[r²SCAN] 4H-SiC (space group P6₃mc, #186), As on the Si site next to H in an interstitial position, on the quasi-cubic site of Si, net spin 1 μB at charge +1 and 0 μB at charge 0, in a metastable form at charge +1 (remark: one charge is never the lowest (negative U); this method missed its lab check): trap level E_t − E_v (0/1+) = 0.30 eV, trap depth E_c − E_t (0/1+) = 2.31 eV
[DD-RSH-CAM] ordered ZnSe₀.₂₅S₀.₇₅ (space group P-43m, #215), Ca on the Zn site, an ordered alloy (remark: a charge may not be stable): trap level E_t − E_v (0/2+) = 0.02 eV, trap depth E_c − E_t (0/2+) = 3.69 eV
[rev-vdW-DF2] Pb substituting for Sn in free-standing monolayer 1T-SnSe₂ (remark: such values missed their lab check): trap level E_t − E_v (1-/0) = 0.74 eV, trap depth E_c − E_t (1-/0) = -0.02 eV, charge-state transition energy E(0/-1) on the absolute vacuum scale = -5.44 eV, trap level E_t − E_v (2-/1-) = 1.27 eV, trap depth E_c − E_t (2-/1-) = -0.55 eV, charge-state transition energy E(-1/-2) on the absolute vacuum scale = -4.91 eV
[r²SCAN with HSE06 band edges] cubic CeO₂, Au in an interstitial position (remark: a lower state may be missing; spin-orbit coupling matters here, and is left out; less sure for a partly filled d or f shell; r2SCAN misplaces the host's 4f levels; an unsure finite-size correction; a charge may not be stable; the host's gap may be too narrow): trap level E_t − E_v (4+/5+) = 0.55 eV, trap depth E_c − E_t (4+/5+) = 3.08 eV, trap level E_t − E_v (3+/4+) = 0.56 eV, trap depth E_c − E_t (3+/4+) = 3.07 eV